Computed values

Q: What does HSE give for a silver-for-magnesium substitution in Mg₄KSb₃ (P4/mmm) (substituted fraction x = 1/16) (remark: doubtful)?
A: The net spin magnetization integrated over the cell is 1 μB.

Q: What does r²SCAN give for the neutral germanium vacancy in GeAl₂O₄ (Ama2) (42-atom supercell)?
A: The net spin magnetization integrated over the cell is 0.000 μB and the largest atomic spin magnetic moment is 0.176 μB.